Calculated properties

When an O atom (bonded to 1 In, 1 Ga and 2 Zn; 2.77 Å from the defect) at an O vacancy (charge 0; the missing O was bonded to 1 In and 2 Zn; nearest metals Zn at 1.4 Å, In at 1.7 Å, Zn at 1.8 Å, In at 3.2 Å and Zn at 3.5 Å) in amorphous phase of InGaZnO4 (270 K/ps quench) is calculated with HSE06 on r²SCAN geometries (remark: such values missed their lab check; a learned potential made the glass; the structure isn't a minimum in HSE06), the quadrupole coupling C_Q of ¹⁷O is 2.72 MHz.